Simulation summary

DFT-PBE run on Li4AgCl5 (space group Immm) finished: formation energy = -1.55 eV per atom